Calculated properties

At the HSE06 hybrid DFT level, a neutral Hf-on-Ni antisite in NiHfGe2 (P4/nmm, #129) (32-atom cell) shows a density of states within about 0.4 eV of the Fermi level of 0.381 states/eV per atom.
At the r2SCAN meta-GGA level, VNi5 (Cmmm) shows an energy of formation of -0.13 eV/atom.
At the r2SCAN+SOC level, a neutral Ge-on-Ag antisite (site 2 of 2) in Ag3Pd12Ge (P4/mmm, #123) (32-atom cell, from the pure elements) (remark: doubtful: it includes the strain energy of another functional's geometry) shows a defect formation energy of -1.73 eV.
At the r2SCAN meta-GGA level, Ba3SrAu8Al4Sn4 (I4mm) shows an energy of mixing from BaAu2AlSn and SrAu2AlSn in the P4/nmm structure of 0.846 meV/atom.
According to MN12-L, VHfN2 (P4/mmm, #123) has a density of states within about 0.4 eV of the Fermi level of 0.733 states/eV per atom.
According to HSE06 hybrid DFT, the (010) surface of Cd3SSe2 (Cc) (19.1 Å film) has an electron affinity of 4.36 eV.
According to GGA-PBEsol, Al6AsN5 (P31m, #157) has a volume of 11.9 Å³/atom.
According to r2SCAN meta-GGA, Zr5Hf4Mg (P4/mmm, #123) has a lattice constant a of 3.175 Å and a lattice constant c of 22.73 Å.
At the GGA-PBEsol level, ordered BaAgCuSe0.5S1.5 (Cm, #8) shows a transverse speed of sound in a polycrystal of 1.891 km/s and an elastic Debye temperature of 227.1 K.
At the r2SCAN+D3(BJ) level, ordered Ta0.1Nb0.9 (P4/mmm, #123) shows a volume of 17.7 Å³/atom.
According to GGA-PBEsol, a neutral Al vacancy (site 1 of 2) in Al3Ba2 (P-1, #2) (30-atom cell) has a density of states within about 0.4 eV of the Fermi level of 0.631 states/eV per atom.
At the PBE0 level, Zr2HfSe6 (P-31m, #162) shows a computed widest gap near the Fermi level of 1.711 eV and a computed gap between filled and empty levels of 1.711 eV.